Bi3AlSe6 (space group Cmc21) by r2SCAN+rVV10 => computed Eg 1.19 eV
Mg2Cu5Zn5 (space group Pmmm) by DFT-r2SCAN => computed Eg 0.00 eV
K2Zn3RhF12 (space group C2/m) by DFT-HSE06 => computed Eg 1.45 eV
Na3DyBr6 (space group R3) by DFT-HSE06 (remark: 4f levels left out) => computed Eg 5.74 eV
Ca2Al(OH)6I·2H2O (space group P1) by r2SCAN+rVV10 => computed Eg 4.73 eV
C21H14O2S (space group P21) by DFT-HSE06 => computed Eg 1.76 eV
RaGe6N8 (space group Imm2) by DFT-r2SCAN => computed Eg 3.37 eV
T1-phase NaNbO3 by DFT-HSE06 => computed Eg 3.14 eV; vs observed: NaNbO3 (Pbcm): band gap 3.48 eV
NaLiPaSe3 (space group P21/m) by DFT-HSE06 => computed Eg 2.07 eV
Cs2Cu(SeO4)2 (space group P-1) by DFT-r2SCAN => computed Eg 1.86 eV
Rb2SrP2O6 (space group C2/m) by DFT-HSE06 => computed Eg 6.19 eV
KMn2Cl6 (space group C2/m) by DFT-HSE06 => computed Eg 0.60 eV